DFT results

Li2PtS2 (#71) by r²SCAN => formation energy -1.07 eV per atom
YNiIr (#74) by r²SCAN => formation energy -0.67 eV per atom
CsPbPuI6 (P312) by r2SCAN+U => formation energy -1.32 eV per atom
Y2AgAl3 (#69) by r²SCAN => formation energy -0.49 eV per atom
ScZnSi (P63/mmc) by r²SCAN => formation energy -0.59 eV per atom
Ca5Co2Nb4O18 (#7) by r2SCAN+U => formation energy -2.90 eV per atom
CsCO2N4 (#2) by r²SCAN => formation energy -0.18 eV per atom
YbAg2 (#74) by r²SCAN => formation energy -0.30 eV per atom